HfSe in I41md, on the lattice of HfS | LDA | computed band gap: 0.00 eV
ordered In$_{0.2}$Al$_{0.8}$P$_{0.6}$As$_{0.4}$ in Imm2, No. 44 | BLYP | computed band gap: 1.78 eV